First-principles data

Crystal; Case; Method; Remark; Result
gaseous Bi(OMe)3⁺; doublet, cation of: trimethoxobismuth; ωB97X-D3(BJ); -; zero-point energy 3.329 eV
gaseous ZrCl2(OMe)2; name: dichlorodimethoxozirconium; ωB97X-D3(BJ); -; zero-point energy 2.343 eV
gaseous Rh(thd)(CO)2; name: dicarbonyl(2,2,6,6-tetramethyl-3,5-heptanedionato)rhodium; ωB97X-D3(BJ); -; zero-point energy 8.227 eV
gaseous SeMe(CF3); name: methyl(trifluoromethyl)selenium; ωB97X-D3(BJ); -; zero-point energy 1.424 eV
gaseous ZrF2(NMe2); name: (dimethylamido)difluorozirconium; ωB97X-D3(BJ); -; zero-point energy 2.332 eV
gaseous MoO2(acac)2; name: bis(acetylacetonato)dioxomolybdenum; ωB97X-D3(BJ); -; zero-point energy 6.385 eV
gaseous In(MeCp)Me⁻; singlet, rearranged, anion of: methyl(methylcyclopentadienyl)indium; ωB97X-D3(BJ); -; zero-point energy 3.897 eV
gaseous SbH2Cl⁺; doublet, rearranged, cation of: chlorodihydridoantimony; ωB97X-D3(BJ); -; zero-point energy 0.397 eV
gaseous SiBr(OMe)2⁻; singlet, anion of: bromodimethoxosilicon; ωB97X-D3(BJ); -; zero-point energy 2.334 eV
gaseous GaMeBr⁺; singlet, cation of: bromo(methyl)gallium; ωB97X-D3(BJ); -; "zero-point energy 1.017 eV; smallest harmonic wavenumber 115 cm⁻¹; highest normal-mode frequency (harmonic) 3181 cm⁻¹"
gaseous GeH2(thf)⁺; doublet, cation of: dihydrido(tetrahydrofuran)germanium; ωB97X-D3(BJ); -; zero-point energy 3.668 eV
gaseous InMeF⁻; singlet, anion of: fluoro(methyl)indium; ωB97X-D3(BJ); -; "zero-point energy 0.939 eV; smallest harmonic wavenumber 47 cm⁻¹; highest normal-mode frequency (harmonic) 3080 cm⁻¹"
gaseous AlMe2Ph⁺; doublet, cation of: dimethyl(phenyl)aluminium; ωB97X-D3(BJ); -; zero-point energy 4.378 eV
gaseous SnCl2(NH2)2; name: diamidodichlorotin; ωB97X-D3(BJ); -; zero-point energy 1.463 eV
gaseous TaO(OH)2⁻; singlet, anion of: dihydroxooxotantalum; ωB97X-D3(BJ); -; "zero-point energy 0.749 eV; smallest harmonic wavenumber 102 cm⁻¹; highest normal-mode frequency (harmonic) 3917 cm⁻¹"
gaseous GeF2Cl2; name: dichlorodifluorogermane; ωB97X-D3(BJ); -; "zero-point energy 0.215 eV; smallest harmonic wavenumber 140 cm⁻¹; highest normal-mode frequency (harmonic) 768 cm⁻¹"
gaseous CrI; name: chromium monoiodide; ωB97X-D3(BJ); -; "zero-point energy 0.016 eV; ω_harm 257 cm⁻¹"
gaseous In(acac)⁻; doublet, anion of: (acetylacetonato)indium; ωB97X-D3(BJ); the ion is at best metastable; zero-point energy 2.965 eV
gaseous MoH(CO)⁻; quintet, anion of: carbonylhydridomolybdenum; ωB97X-D3(BJ); a ground state's spin is unsure; "zero-point energy 0.294 eV; smallest harmonic wavenumber 128 cm⁻¹; highest normal-mode frequency (harmonic) 1839 cm⁻¹"
gaseous Rh(OH)2⁻; triplet, anion of: dihydroxorhodium; ωB97X-D3(BJ); -; "zero-point energy 0.643 eV; smallest harmonic wavenumber 87 cm⁻¹; highest normal-mode frequency (harmonic) 3900 cm⁻¹"
gaseous SiPhCl3; name: trichloro(phenyl)silane; ωB97X-D3(BJ); -; zero-point energy 2.668 eV
gaseous AlH(PH3)⁻; doublet, anion of: hydrido(phosphine)aluminium; ωB97X-D3(BJ); -; "zero-point energy 0.820 eV; smallest harmonic wavenumber 211 cm⁻¹; highest normal-mode frequency (harmonic) 2426 cm⁻¹"
gaseous SnMe2⁻; doublet, anion of: dimethyltin; ωB97X-D3(BJ); -; zero-point energy 1.883 eV
gaseous PCl2(NEt2)⁺; doublet, cation of: dichloro(diethylamino)phosphine; ωB97X-D3(BJ); the ion is at best metastable; zero-point energy 3.946 eV
gaseous YOF⁻; doublet, anion of: fluorooxoyttrium; ωB97X-D3(BJ); -; zero-point energy 0.089 eV
gaseous Rh(OMe)⁺; doublet, rearranged, cation of: methoxorhodium; ωB97X-D3(BJ); -; "zero-point energy 1.004 eV; smallest harmonic wavenumber 122 cm⁻¹; highest normal-mode frequency (harmonic) 3185 cm⁻¹"
gaseous ReO3(NH2)⁺; doublet, cation of: amidotrioxorhenium; ωB97X-D3(BJ); -; "zero-point energy 0.927 eV; smallest harmonic wavenumber 68 cm⁻¹; highest normal-mode frequency (harmonic) 3512 cm⁻¹"
gaseous SbCl2(SH)⁻; doublet, anion of: dichloro(sulfanyl)antimony; ωB97X-D3(BJ); -; "zero-point energy 0.304 eV; smallest harmonic wavenumber 58 cm⁻¹; highest normal-mode frequency (harmonic) 2752 cm⁻¹"
gaseous B(OMe)3⁺; doublet, cation of: trimethoxyborane; ωB97X-D3(BJ); -; zero-point energy 3.531 eV
gaseous Cu(NH3)⁺; singlet, cation of: amminecopper; ωB97X-D3(BJ); -; "zero-point energy 1.058 eV; smallest harmonic wavenumber 444 cm⁻¹; highest normal-mode frequency (harmonic) 3569 cm⁻¹"
gaseous MoO2FCl⁻; doublet, anion of: chlorofluorodioxomolybdenum; ωB97X-D3(BJ); -; "zero-point energy 0.246 eV; smallest harmonic wavenumber 143 cm⁻¹; highest normal-mode frequency (harmonic) 1019 cm⁻¹"
gaseous EtC≡CEt⁺; doublet, cation of: 3-hexyne; ωB97X-D3(BJ); -; zero-point energy 3.790 eV